Simulation summary

According to DFT (PBEsol), a zinc dopant on a silicon site in tetragonal HfFeNiSi₂ (space group I4̄m2) (substituted fraction x = 1/10) has a density of states N(E) averaged over approximately EF ± 0.4 eV of 0.617 states/eV per atom.
At the HSE06 hybrid DFT level, hexagonal Hf₆NiSe₂ (space group P6̄2m) shows a computed bandgap energy of 0.0 eV.
According to MS0, a two-dimensional crystal of tetragonal Hf₃Se₂ (space group I4/mmm) (2 layers thick) (remark: doubtful) has a work function φ of 3.9 eV.
At the PBEsol+SOC level, a manganese dopant on a cobalt site in hexagonal AuCoO₂ (space group P6₃/mmc) (substituted fraction x = 1/8) (remark: doubtful: the moment doesn't fit the electron count, so bands are partly filled on this k-mesh) shows a total spin magnetic moment of the cell of 3.619 Bohr magnetons, a maximum site-projected spin moment of 3.129 Bohr magnetons and a largest absolute orbital contribution to an atom's magnetic moment of 0.009 Bohr magnetons.
At the AM05 level, a sodium dopant on a tin site in tetragonal SnS₂ (space group I4₁/amd) (substituted fraction x = 1/8) (remark: doubtful: it includes the strain energy of another functional's geometry) shows a substitutional energy of 1.3 eV.
According to DFT (PBEsol), tetragonal W₅RuIr₄ (space group P4/mmm) has a density of states N(E) averaged over approximately EF ± 0.2 eV of 0.583 states/eV per atom, a VRH shear modulus G of 198.4 GPa, a Young's modulus (Voigt–Reuss–Hill average) of 502.2 GPa, a c11 of 721.4 GPa, a c12 of 105.0 GPa and a c13 of 242.0 GPa.
According to HSE06 hybrid DFT, a (112̄0) slab of rhombohedral Mg₄RhAu₂Ag (space group R3̄m) (9.1 Å thick film) (remark: doubtful) has a density of states N(E) averaged over approximately EF ± 0.2 eV of 0.398 states/eV per atom.
At the DFT (PBEsol) level, a neutral tellurium vacancy (site 7 of 7) in rhombohedral Cd₆ZnTe₇ (space group R3m) (42-atom host supercell, chemical potentials taken from the elemental phases) shows a defect formation enthalpy ΔHf of 2.5 eV.
According to HSE06 hybrid DFT, Ba2Ir3O8 (space group C2/m) (remark: doubtful: the average over energy may be far from the value at the Fermi level itself, and can even change the other way) has a density of states N(E) averaged over approximately EF ± 0.4 eV of 0.220 states/eV per atom.
According to HSE06 hybrid DFT, a two-dimensional crystal of monoclinic Ge₄SSe₂Te (space group Pm) (layer count 1) has a computed min. direct gap of 1.802 eV.
At the DFT (PBEsol) level, Ba2CaAu (space group R3m) shows a density of states N(E) averaged over approximately EF ± 0.4 eV of 1.085 states/eV per atom.
At the HSE06 hybrid DFT level, trigonal AgMnSe₂ (space group P3̄m1) shows a maximum site-projected spin moment of 4.379 Bohr magnetons.
According to r2SCAN+SOC, N substituting for S (next to 3 Ta) in Ta2Sn3S2Se8 (space group P3m1) (1 in 6) has a density of states N(E) averaged over approximately EF ± 0.4 eV of 0.308 states/eV per atom.
According to MACE-MPA-0 (machine-learned potential), the (11-20) surface of Rb3K2AgSb2 (space group R-3m) (9.1 Å film) has a surface energy per unit area of 0.3 J/m².
According to Stillinger-Weber (force field), monoclinic Hg₂Zn₆S₆TeSe (space group Pm) has an incompressibility of 84 GPa.
At the HSE06 hybrid DFT level, tetragonal Ir₂PtAl₃ (space group P4/mmm) shows a volume per atom of 14 Å^3/atom.
At the SevenNet-0 (machine-learned potential) level, the (110) surface of LiTaRuSi (space group F-43m) (19.1 Å film) shows a surface energy per unit area of 1.0 J/m².
According to HSE06+D3, a two-dimensional crystal of monoclinic Mo₂S₃Te (space group P2/m) (2 layers thick) has a computed bandgap energy of 1.4 eV.
At the HSE06 hybrid DFT level, Ni substituting for Al in Sr3Al2As4 (space group C2/c) (1 in 8) (remark: doubtful: it includes the strain energy of another functional's geometry) shows a substitutional energy of 1.8 eV.
According to DFT (PBEsol), rhombohedral Ta₄Mo (space group R3̄m) has a density of states N(E) averaged over approximately EF ± 0.2 eV of 1.062 states/eV per atom.
According to HSE06 hybrid DFT, the neutral magnesium self-interstitial in tetragonal Sr₂MgAg₃Bi₄ (space group P4̄m2) (30-atom supercell) has a density of states N(E) averaged over approximately EF ± 0.4 eV of 0.254 states/eV per atom.
According to DFT (PBEsol), a (100) slab of ZrAu₂Al₂ (thickness ≈ 8 Å, In substituted for the outermost Al) (remark: doubtful: the cells may differ in a second way, such as a distortion that only some of them made, so their differences needn't come from the stated change) has a density of states N(E) averaged over approximately EF ± 0.2 eV of 0.555 states/eV per atom.
According to r2SCAN meta-GGA, CaCu6O8 (space group Fm-3m) (remark: doubtful: a missing or small moment may come from starting with too little spin, or none) has a density of states N(E) averaged over approximately EF ± 0.4 eV of 0.452 states/eV per atom.
At the DFT (PBEsol) level, a neutral arsenic vacancy in a sheet of SrGe₂As₂ (35-atom supercell) (remark: doubtful: the moment doesn't fit the electron count, so bands are partly filled on this k-mesh) shows a total spin magnetic moment of the cell of 0.500 Bohr magnetons and a maximum site-projected spin moment of 0.021 Bohr magnetons.
According to GW (G0W0 from r2SCAN), tetragonal Cs₂TlCl₅ (space group I4mm) has a computed min. direct gap of 5.065 eV.
At the DFT (PBEsol) level, a (100) slab of tetragonal ScZr₂Zn₅ (space group I4/mmm) (6.6 Å thick film) shows a surface energy per unit area of 1.6 J/m².
According to r2SCAN meta-GGA, a (010) slab of orthorhombic Cu₂GeS₃ (space group Fdd2) (16.7 Å thick film) has an ionisation energy of 5.2 eV.
At the DFT (PBEsol) level, Pt substituting for Mg in Mg3N2 (space group Ia-3) (1 in 24) shows a substitutional energy of 3.7 eV.
At the TM level, a sulfur dopant on a phosphorus site in cubic CaRhP (space group P2₁3) (substituted fraction x = 1/8) shows a density of states N(E) averaged over approximately EF ± 0.4 eV of 0.328 states/eV per atom.
At the HSE06 hybrid DFT level, a (100) slab of monoclinic LaRhSi₂ (space group P2₁/m) (8.8 Å thick film) (remark: doubtful: it includes the strain energy of another functional's geometry) shows a surface energy per unit area of 1.3 J/m².
At the r2SCAN meta-GGA level, a molybdenum dopant on a palladium site (site 2 of 2) in orthorhombic Pd₂Al (space group Pnma) (12.5% Mo substitution) shows a lattice constant a of 5.381 Å, a unit cell dimension b of 4.131 Å, a c-axis length of 7.819 Å, a doped-site bond distance d_avg, averaged over the 13 nearest neighbours of 2.800 Å and a relative change in volume per atom of 1.044 %.
According to HISS, the (10-10) surface of La3RhAl3Ge2 (space group P-62m) (18.7 Å film) (remark: doubtful: it includes the strain energy of another functional's geometry) has a surface energy per unit area of 1.1 J/m².